First-principles data

crystal & functional & remark & result \\
\hline
one Ti atom on free-standing single-layer 1H-MoS2 with 2 S vacancies at nearest separation across the two faces, at +6% (tensile) biaxial strain & RPBE on r2SCAN+rVV10 geometries & the same calculation in r2SCAN+rVV10 missed its lab check; the saddle is unconfirmed & ETS − E_free atom for penetration through the sheet -3.81 eV; energy difference between the penetration transition state and an adatom on the pristine sheet, positive if the transition state is higher -1.13 eV \\
one Ta atom on free-standing monolayer 1T-PtS2 with two S vacancies, one in each face and as close as they can be & RPBE on r2SCAN+rVV10 geometries & the same calculation in r2SCAN+rVV10 missed its lab check; may not be converged; the empty opening is metastable & ETS − E_free atom for penetration through the sheet -5.58 eV \\
single Cr atom on freestanding pristine monolayer 1T-HfSe2 & rev-vdW-DF2 on r2SCAN+rVV10 geometries & the same calculation in r2SCAN+rVV10 missed its lab check; may not be converged & ETS − E_free atom for penetration through the sheet -0.07 eV \\
Mn adatom on free-standing 1L 1H-MoSe2 with a MoSe6 nanopore (one Mo and all six Se bonded to it absent) & RPBE on r2SCAN+rVV10 geometries & the same calculation in r2SCAN+rVV10 missed its lab check; the empty opening is metastable & ETS − E_free atom for penetration through the sheet -4.07 eV; energy difference between the penetration transition state and an adatom on the pristine sheet, positive if the transition state is higher -3.90 eV \\
one H atom on free-standing monolayer h-BN with a divacancy & HSE06-D3(BJ) on r2SCAN+rVV10 geometries & r2SCAN+rVV10 missed the one such barrier measured; partly strain, at r2SCAN+rVV10's lattice constant & TS energy for crossing the sheet (free-atom reference) -5.10 eV; energy relative to ½ H2 (at the transition state for passing through) -2.84 eV; energy relative to an adatom on the pristine sheet (at the transition state for passing through) -5.07 eV \\
one Mn atom on free-standing monolayer 1T-PtS2 with one S vacancy in the upper face & HSE06+rVV10 on r2SCAN+rVV10 geometries & the same calculation in r2SCAN+rVV10 missed its lab check & ETS − E_free atom for penetration through the sheet -1.58 eV; energy difference between the penetration transition state and an adatom on the pristine sheet, positive if the transition state is higher 0.76 eV \\
single O atom interacting with a free-standing graphene sheet with one C vacancy & HSE06-D3(BJ) on r2SCAN+rVV10 geometries & r2SCAN+rVV10 missed the one such barrier measured; the top is no saddle, but the path's highest minimum; partly strain, at r2SCAN+rVV10's lattice constant & TS energy for crossing the sheet (free-atom reference) -7.73 eV; energy relative to ½ O2 (at the transition state for passing through) -5.05 eV; energy relative to an adatom on the pristine sheet (at the transition state for passing through) -6.13 eV \\
isolated Ti atom on substrate-free 1T-PtSe2 single layer with a cross-layer Se vacancy pair on nearest-neighbour top and bottom sites & rev-vdW-DF2 on r2SCAN+rVV10 geometries & the same calculation in r2SCAN+rVV10 missed its lab check; may not be converged & ETS − E_free atom for penetration through the sheet -6.23 eV \\
single Mg atom on suspended single-layer 1T-HfS2 with one V_S in the top face & r2SCAN+rVV10 & this method missed its lab check; may not be converged & ETS − E_free atom for penetration through the sheet 1.44 eV; saddle-point energy for Mg permeation through the sheet, relative to bulk Mg 3.26 eV; energy difference between the penetration transition state and an adatom on the pristine sheet, positive if the transition state is higher 2.92 eV \\
single Ag atom on freestanding pristine monolayer 1T-ZrS2 & r2SCAN+rVV10 & this method missed its lab check; may not be converged & ETS − E_free atom for penetration through the sheet 1.23 eV; saddle-point energy for Ag permeation through the sheet, relative to bulk Ag 4.39 eV \\
Cu adatom on a free-standing 1H-MoS2 monolayer with a single top-side S vacancy, biaxially stretched by 4% & r2SCAN+rVV10 & this method missed its lab check; the top is a crossing of two electronic states & ETS − E_free atom for penetration through the sheet -1.14 eV; saddle-point energy for Cu permeation through the sheet, relative to bulk Cu 3.00 eV; energy difference between the penetration transition state and an adatom on the pristine sheet, positive if the transition state is higher 1.12 eV \\
isolated Mn atom on substrate-free 1T-HfSe2 single layer with a cross-layer Se vacancy pair on nearest-neighbour top and bottom sites & RPBE on r2SCAN+rVV10 geometries & the same calculation in r2SCAN+rVV10 missed its lab check; the top is a crossing of two electronic states; the empty opening is metastable & ETS − E_free atom for penetration through the sheet -1.13 eV; energy difference between the penetration transition state and an adatom on the pristine sheet, positive if the transition state is higher 0.68 eV \\
isolated O atom on suspended monolayer h-BN with one B monovacancy & rev-vdW-DF2 on r2SCAN+rVV10 geometries & r2SCAN+rVV10 missed the one such barrier measured; a lower path may be missing; partly strain, at r2SCAN+rVV10's lattice constant & TS energy for crossing the sheet (free-atom reference) -5.19 eV; energy relative to ½ O2 (at the transition state for passing through) -2.12 eV; energy relative to an adatom on the pristine sheet (at the transition state for passing through) -3.25 eV \\
one Zr atom on free-standing monolayer h-BN with a single N vacancy & HSE06+rVV10 on r2SCAN+rVV10 geometries & the same calculation in r2SCAN+rVV10 missed its lab check & ETS − E_free atom for penetration through the sheet -0.78 eV; energy difference between the penetration transition state and an adatom on the pristine sheet, positive if the transition state is higher 0.33 eV \\
single Hf atom on suspended single-layer 1T-PtSe2 with one V_Se in the top face & rev-vdW-DF2 on r2SCAN+rVV10 geometries & the same calculation in r2SCAN+rVV10 missed its lab check; may not be converged & ETS − E_free atom for penetration through the sheet -4.23 eV \\
one Na atom on free-standing monolayer 1H-NbS2 with two S vacancies, one in each face and as close as they can be & rev-vdW-DF2 & the same calculation in r2SCAN+rVV10 missed its lab check & ETS − E_free atom for penetration through the sheet 0.21 eV; saddle-point energy for Na permeation through the sheet, relative to bulk Na 1.22 eV; energy difference between the penetration transition state and an adatom on the pristine sheet, positive if the transition state is higher 3.39 eV \\
one Hf atom on free-standing pristine monolayer 1T-TiS2 & rev-vdW-DF2 on r2SCAN+rVV10 geometries & the same calculation in r2SCAN+rVV10 missed its lab check & ETS − E_free atom for penetration through the sheet -5.27 eV \\
one indium atom on free-standing monolayer 1H-TaS2 with one tantalum vacancy & RPBE on rev-vdW-DF2 geometries & the same calculation in r2SCAN+rVV10 missed its lab check; the highest hop lies on one face, not in the crossing & ETS − E_free atom for penetration through the sheet -2.12 eV; energy difference between the penetration transition state and an adatom on the pristine sheet, positive if the transition state is higher 0.46 eV \\
single Ru adatom on a free-standing pristine 1H-MoSe2 monolayer & r2SCAN+rVV10 & this method missed its lab check & ETS − E_free atom for penetration through the sheet -1.23 eV; saddle-point energy for Ru permeation through the sheet, relative to bulk Ru 5.44 eV \\
single Cr atom on freestanding graphene with a H-terminated four-atom hole (one C and its three neighbours), one H on each of 6 rim atoms & r2SCAN+rVV10 & this method missed its lab check; a lower path may be missing; may not be converged & ETS − E_free atom for penetration through the sheet -1.03 eV; saddle-point energy for Cr permeation through the sheet, relative to bulk Cr 2.71 eV; energy difference between the penetration transition state and an adatom on the pristine sheet, positive if the transition state is higher -0.62 eV \\
single Cr atom on suspended single-layer 1T-PtS2 with one V_S in the top face & HSE06+rVV10 on r2SCAN+rVV10 geometries & the same calculation in r2SCAN+rVV10 missed its lab check & ETS − E_free atom for penetration through the sheet -0.74 eV; energy difference between the penetration transition state and an adatom on the pristine sheet, positive if the transition state is higher 0.93 eV \\
one Cs atom on free-standing pristine monolayer 1T-HfSe2 & HSE06+rVV10 on r2SCAN+rVV10 geometries & the same calculation in r2SCAN+rVV10 missed its lab check; may not be converged & ETS − E_free atom for penetration through the sheet 4.90 eV \\
single W adatom on a free-standing pristine 1H-MoS2 monolayer & HSE06+rVV10 on r2SCAN+rVV10 geometries & the same calculation in r2SCAN+rVV10 missed its lab check & ETS − E_free atom for penetration through the sheet -0.74 eV \\
one Fe adatom on defective free-standing monolayer 1T-PtSe2 (one Pt vacancy) & HSE06+rVV10 on r2SCAN+rVV10 geometries & the same calculation in r2SCAN+rVV10 missed its lab check; may not be converged; the atom pulls one of the sheet's from its place & ETS − E_free atom for penetration through the sheet -2.85 eV; energy difference between the penetration transition state and an adatom on the pristine sheet, positive if the transition state is higher -1.36 eV \\
one K atom on free-standing monolayer 1H-MoSe2 with two Se vacancies, one in each face and as close as they can be & r2SCAN+rVV10 & this method missed its lab check; the highest hop lies on one face, not in the crossing & ETS − E_free atom for penetration through the sheet 2.14 eV; saddle-point energy for K permeation through the sheet, relative to bulk K 3.06 eV; energy difference between the penetration transition state and an adatom on the pristine sheet, positive if the transition state is higher 3.75 eV \\
isolated Nb atom on substrate-free 1H-MoS2 single layer with two side-by-side through-thickness S divacancies & HSE06+rVV10 on r2SCAN+rVV10 geometries & the same calculation in r2SCAN+rVV10 missed its lab check & ETS − E_free atom for penetration through the sheet -4.56 eV; energy difference between the penetration transition state and an adatom on the pristine sheet, positive if the transition state is higher -1.88 eV \\
lone potassium (K) atom on free-standing monolayer h-BN with a six-atom vacancy cluster forming one ring & rev-vdW-DF2 on r2SCAN+rVV10 geometries & the same calculation in r2SCAN+rVV10 missed its lab check; the saddle is unconfirmed & ETS − E_free atom for penetration through the sheet -3.00 eV; energy difference between the penetration transition state and an adatom on the pristine sheet, positive if the transition state is higher -2.78 eV \\
single Ru atom on unsupported graphene with a six-carbon hole (one ring) functionalized with H, one per rim atom on all 6 rim atoms & HSE06+rVV10 on r2SCAN+rVV10 geometries & the same calculation in r2SCAN+rVV10 missed its lab check; a lower path may be missing; an electronic state is unsure & ETS − E_free atom for penetration through the sheet -0.46 eV; energy difference between the penetration transition state and an adatom on the pristine sheet, positive if the transition state is higher 0.90 eV \\
single Pd atom on freestanding pristine monolayer 1T-HfS2 & r2SCAN+rVV10 & this method missed its lab check; may not be converged & ETS − E_free atom for penetration through the sheet -0.83 eV; saddle-point energy for Pd permeation through the sheet, relative to bulk Pd 3.61 eV \\
one Re atom on free-standing monolayer 1T-PtSe2 with one Se vacancy in the upper face & rev-vdW-DF2 on r2SCAN+rVV10 geometries & the same calculation in r2SCAN+rVV10 missed its lab check; a second code binds it more weakly & ETS − E_free atom for penetration through the sheet -3.46 eV \\
single Pd adatom on suspended graphene with a Stone–Wales (55-77) defect & r2SCAN+rVV10 & this method missed its lab check; the highest hop lies on one face, not in the crossing & ETS − E_free atom for penetration through the sheet 2.58 eV; saddle-point energy for Pd permeation through the sheet, relative to bulk Pd 7.02 eV; energy difference between the penetration transition state and an adatom on the pristine sheet, positive if the transition state is higher 4.10 eV \\
one Mo atom on free-standing monolayer InSe with one Se vacancy in the upper face & HSE06+rVV10 on r2SCAN+rVV10 geometries & the same calculation in r2SCAN+rVV10 missed its lab check; the highest hop lies on one face, not in the crossing & ETS − E_free atom for penetration through the sheet -1.45 eV; energy difference between the penetration transition state and an adatom on the pristine sheet, positive if the transition state is higher -0.47 eV \\